1. C14H14N4O4 (space group P-1), external pressure of 1 GPa: RS-DDH theoretical Eg (direct) 4.414 eV